With r²SCAN, we obtain for KNi2P2 [I4/mmm, tetragonal] an enthalpy of formation of -0.57 eV atom⁻¹. With r²SCAN, we obtain for AgV2S4 [I41/amd] an enthalpy of formation of -0.89 eV atom⁻¹. With r²SCAN+U, we obtain for MnRuO4 [P2/c, monoclinic] an enthalpy of formation of -1.54 eV atom⁻¹. Calculations on KRhBi6 [R-3] with r²SCAN yield an enthalpy of formation of -0.06 eV atom⁻¹.